Calculated properties

At the DFT-HSE06 level, UNp2O6 (space group Immm) shows a calculated band gap of 2.0 eV.

At the DFT-HSE06 level, MoN₃Y (space group Ama2) shows a calculated band gap of 2.0 eV.

According to DFT-HSE06, O₂S₃Sb₃ (space group I4/mmm) has a calculated band gap of 0.4 eV.

According to DFT-HSE06, BBaLaS₄ (space group P2₁/m) has a calculated band gap of 3.1 eV.

At the DFT-HSE06 level, AgRbS₃ (space group C2/c) shows a calculated band gap of 2.0 eV.

At the r2SCAN+rVV10 level, Na2HfTe2S (space group C2/m) shows a calculated band gap of 1.0 eV.

According to DFT-HSE06, BaHo₂O₄ (space group Pnma) (remark: 4f levels left out) has a calculated band gap of 4.8 eV.

At the DFT-HSE06 level, C₆H₅O₇PSSn₂ (space group P1̄) shows a calculated band gap of 4.2 eV.

According to DFT-HSE06, CrNaNpO₆ (space group C2/c) has a calculated band gap of 2.2 eV.

At the DFT-HSE06 level, Br₁₆Ti₇ (space group P2₁/c) shows a calculated band gap of 1.1 eV.

According to DFT-HSE06, Br₂IInMn (space group P2₁/m) has a calculated band gap of 2.2 eV.

According to DFT-r2SCAN, ordered Cs₀.₇₅Li₀.₂₅F (space group C2/m) has a calculated band gap of 6.7 eV.

According to DFT-HSE06, AgBr₆K₂Rh (space group P3̄m1) has a calculated band gap of 2.3 eV.

At the DFT-HSE06 level, C₂₆H₃₄Br₂N₂ (space group P1̄) shows a calculated band gap of 4.7 eV.

According to DFT-HSE06, Br₈NaPb₂Pu (space group P1̄) has a calculated band gap of 3.2 eV.

At the DFT-r2SCAN level, antiperovskite Fe₃NSn shows a calculated band gap of 0.0 eV.